When slip by 1/6[11-2] on (111) in ZnSe (space group F-43m) (in the glide set, under 2% compressive biaxial strain in the plane) is calculated with r2SCAN (remark: not checked against measurements), the unstable SFE with out-of-plane relaxation only is 781 mJ/m², the position of the unstable stacking fault as a fraction of the slip vector (normal relaxation only) is 0.5, the theoretical shear strength from the maximum slope of the γ-surface slip path, with relaxation only perpendicular to the slip plane is 11.54 GPa and the generalized stacking fault energy (GSFE) at the end of the slip path, relaxed only normal to the fault plane is 13.2 mJ/m².
When slip by 1/3[2-1-10] on (0001) in Ti (space group P63/mmc) is calculated with LDA on r2SCAN geometries (remark: not checked against measurements), the unstable SFE with out-of-plane relaxation only is 467 mJ/m².
We ran r2SCAN on 1/2[1-10](111) slip in silicon carbide (space group F-43m, No. 216) (in the shuffle set) (remark: not checked against measurements) and found that its unstable SFE with out-of-plane relaxation only is 4159 mJ/m², its position of the unstable stacking fault as a fraction of the slip vector (normal relaxation only) is 0.5 and its theoretical shear strength from the maximum slope of the γ-surface slip path, with relaxation only perpendicular to the slip plane is 44.07 GPa.
When 1/2[110](001) slip in gallium antimonide (space group F-43m, No. 216) (between atomic planes 1.53 Å apart) is calculated with r2SCAN (remark: not checked against measurements), the unstable SFE with out-of-plane relaxation only is 1620 mJ/m², the position of the unstable stacking fault as a fraction of the slip vector (normal relaxation only) is 0.5 and the theoretical shear strength from the maximum slope of the γ-surface slip path, with relaxation only perpendicular to the slip plane is 13.86 GPa.
When slip by 1/3[-12-10] on (10-10) in CdSe (space group P63mc) (between atomic planes 2.51 Å apart) is calculated with r2SCAN (remark: not checked against measurements), the unstable SFE with out-of-plane relaxation only is 507 mJ/m², the position of the unstable stacking fault as a fraction of the slip vector (normal relaxation only) is 0.5 and the theoretical shear strength from the maximum slope of the γ-surface slip path, with relaxation only perpendicular to the slip plane is 3.95 GPa.
We ran HSE06 on r2SCAN geometries on slip along [001] on the (110) plane of titanium dioxide (space group P42/mnm, No. 136) (between atomic planes 0.71 Å apart) (remark: not checked against measurements) and found that its unstable SFE with out-of-plane relaxation only is 1271 mJ/m².
When slip along [001] on the (010) plane of copper germanide (space group Pmmn, No. 59) (between atomic planes 2.08 Å apart, axes b < c < a) is calculated with r2SCAN (remark: not checked against measurements), the unstable SFE with out-of-plane relaxation only is 934 mJ/m², the position of the unstable stacking fault as a fraction of the slip vector (normal relaxation only) is 0.34 and the theoretical shear strength from the maximum slope of the γ-surface slip path, with relaxation only perpendicular to the slip plane is 10.15 GPa.
We ran PBEsol on r2SCAN geometries on 1/2[1-10](111) slip in germanium (space group Fd-3m, No. 227) (in the shuffle set) (remark: not checked against measurements) and found that its unstable SFE with out-of-plane relaxation only is 1204 mJ/m².
When slip by 1/3[2-1-10] on (01-11) in HfB2 (space group P6/mmm) (between atomic planes 1.43 Å apart) is calculated with PBEsol on r2SCAN geometries (remark: not checked against measurements), the unstable SFE with out-of-plane relaxation only is 4377 mJ/m².
When 1/3[-1-123](11-22) slip in yttrium (space group P63/mmc, No. 194) is calculated with r2SCAN (remark: not checked against measurements), the unstable SFE with out-of-plane relaxation only is 686 mJ/m², the position of the unstable stacking fault as a fraction of the slip vector (normal relaxation only) is 0.71 and the theoretical shear strength from the maximum slope of the γ-surface slip path, with relaxation only perpendicular to the slip plane is 5.84 GPa.
When 1/2[110](001) slip in lead (space group Fm-3m, No. 225) is calculated with r2SCAN (remark: not checked against measurements), the unstable SFE with out-of-plane relaxation only is 144 mJ/m², the position of the unstable stacking fault as a fraction of the slip vector (normal relaxation only) is 0.5 and the theoretical shear strength from the maximum slope of the γ-surface slip path, with relaxation only perpendicular to the slip plane is 1.40 GPa.
We ran PBEsol on r2SCAN geometries on 1/3[1-100](0001) slip in magnesium (space group P63/mmc, No. 194) (remark: not checked against measurements) and found that its unstable SFE with out-of-plane relaxation only is 95.3 mJ/m² and its generalized stacking fault energy (GSFE) at the end of the slip path, relaxed only normal to the fault plane is 36.6 mJ/m².
When slip along [10-1] on the (101) plane of tin dioxide (space group P42/mnm, No. 136) (between atomic planes 1.03 Å apart) is calculated with r2SCAN (remark: not checked against measurements), the unstable SFE with out-of-plane relaxation only is 3390 mJ/m², the position of the unstable stacking fault as a fraction of the slip vector (normal relaxation only) is 0.31 and the theoretical shear strength from the maximum slope of the γ-surface slip path, with relaxation only perpendicular to the slip plane is 33.50 GPa.
When slip by [001] on (110) in GeO2 (space group P42/mnm) (between atomic planes 0.70 Å apart) is calculated with HSE06 on r2SCAN geometries (remark: not checked against measurements), the unstable SFE with out-of-plane relaxation only is 2102 mJ/m².
We ran HSE06 on r2SCAN geometries on 1/6[11-2](111) slip in aluminum antimonide (space group F-43m, No. 216) (in the glide set, under 3% compressive strain along the plane's normal, counting the work against that constant stress) (remark: not checked against measurements) and found that its unstable SFE with out-of-plane relaxation only is 1245 mJ/m² and its generalized stacking fault energy (GSFE) at the end of the slip path, relaxed only normal to the fault plane is 39.2 mJ/m².
When 1/2[1-10](111) slip in scandium trialuminide (space group Pm-3m, No. 221) (between atomic planes 2.38 Å apart, under 2% compressive biaxial strain in the plane) is calculated with RPBE on r2SCAN geometries (remark: not checked against measurements), the unstable SFE with out-of-plane relaxation only is 855 mJ/m² and the generalized stacking fault energy (GSFE) at the end of the slip path, relaxed only normal to the fault plane is 482 mJ/m².